DFT results

Formula & Space group & Functional & Cell volume per atom [Å³ per atom] \\
\hline
half-Heusler TaCoSn & - & r2SCAN+rVV10 & 17.1 \\
rhombohedral Ta$_2$ZnAl$_3$ & R-3m & r²SCAN & 15.2 \\
trigonal PaPtSi & P3m1 & r²SCAN & 19.5 \\
cubic PmRh$_6$BBi & F-43m & r²SCAN & 15.3 \\
rhombohedral Hf$_4$ZnC$_2$N & R-3m & r²SCAN & 13.9 \\
orthorhombic PbBi$_2$O$_4$ & Cmcm & r2SCAN+rVV10 & 17.4 \\
orthorhombic Zr$_9$Ti & Amm2 & r²SCAN & 22.9 \\
LuBe2F7 & C2/m & r²SCAN & 19.7 \\